Calculated properties

We ran HSE06+D3 on CO2 (carbon dioxide) in #60 (under 4 GPa) and found that its maximum first-shell C–neighbour separation r_max is 1.160 Å and its (V − V0)/V0 is -22.54 %.

We ran DFT (PBEsol) on CaSnO3 (calcium stannate) in #127 and found that its strong-absorption edge at α = 10 × 10⁴ cm⁻¹ is 3.763 eV, its reflectance R at λ = 589 nm is 14.29 %, its n at 589 nm is 2.215, its optical constant k at λ = 589 nm is 0.000, its n at 193 nm is 2.442 and its optical constant k at λ = 193 nm is 1.190.